DFT results

DFT-r2SCAN predicts that Ag₆CuF₈ (C2/m) has a nearest neighbours (Cu–F) of 1.89 Å and a nearest neighbours (Ag–F) of 2.40 Å.
DFT-r2SCAN gives Ti2RhGa (P4/mmm) a nearest neighbours (Ti–Ga) of 2.75 Å and a nearest neighbours (Ti–Rh) of 2.75 Å.
DFT-r2SCAN gives Ga₃La₂Si (P6̄m2) a nearest neighbours (Ga–Ga) of 2.45 Å, a nearest neighbours (Ga–Si) of 2.45 Å and a nearest neighbours (La–Ga) of 3.30 Å.
DFT-r2SCAN predicts that AuIn₅La (P4/mmm) has a nearest neighbours (Au–In) of 2.87 Å, a nearest neighbours (In–In) of 3.10 Å and a nearest neighbours (La–In) of 3.32 Å.
DFT-r2SCAN gives GeIrMn (P6̄2m) a nearest neighbours (Ir–Ge) of 2.45 Å and a nearest neighbours (Mn–Ge) of 2.67 Å.
DFT-r2SCAN gives In₃MgY₄ (I4/mmm) a nearest neighbours (Y–In) of 3.22 Å and a nearest neighbours (Y–Mg) of 3.26 Å.
r²SCAN+rVV10 predicts that AgCl₆K₂Sb (P1̄) has a nearest neighbours (Sb–Cl) of 2.65 Å, a nearest neighbours (Ag–Cl) of 2.68 Å and a nearest neighbours (K–Cl) of 3.12 Å.
DFT-r2SCAN gives AgDyEuS₃ (C2/m) a nearest neighbours (Ag–S) of 2.50 Å, a nearest neighbours (Dy–S) of 2.74 Å and a nearest neighbours (Eu–S) of 2.97 Å.
r²SCAN+U predicts that Ca₂MoO₆Ta (P2₁/m) has a nearest neighbours (Ta–O) of 1.97 Å, a nearest neighbours (Mo–O) of 2.07 Å and a nearest neighbours (Ca–O) of 2.26 Å.
DFT-r2SCAN predicts that CaCm₂H₈ (Immm) has a nearest neighbours (H–H) of 2.21 Å, a nearest neighbours (Ca–H) of 2.25 Å and a nearest neighbours (Cm–H) of 2.26 Å.
DFT-r2SCAN predicts that Hf₃N₈TiZr₃ (R3̄m) has a nearest neighbours (Ti–N) of 2.11 Å, a nearest neighbours (Hf–N) of 2.22 Å and a nearest neighbours (Zr–N) of 2.27 Å.
r²SCAN+rVV10 gives KCaAs (P4/nmm) a nearest neighbours (Ca–As) of 2.94 Å and a nearest neighbours (K–As) of 3.29 Å.
r²SCAN+rVV10 gives Cs₃Ni₃S₈Ta₂ (C2) a nearest neighbours (Ni–S) of 2.26 Å, a nearest neighbours (Ta–S) of 2.27 Å and a nearest neighbours (Cs–S) of 3.44 Å.
DFT-r2SCAN predicts that Fe₄Pd₅ (I4/mmm) has a nearest neighbours (Fe–Fe) of 2.57 Å and a nearest neighbours (Fe–Pd) of 2.61 Å.
DFT-r2SCAN gives LiO₃Ta (Cmcm) a nearest neighbours (Ta–O) of 1.97 Å and a nearest neighbours (Li–O) of 2.08 Å.
DFT-r2SCAN gives CrMo₃V₂ (Cmmm) a nearest neighbours (Mo–Cr) of 2.61 Å and a nearest neighbours (V–Mo) of 2.63 Å.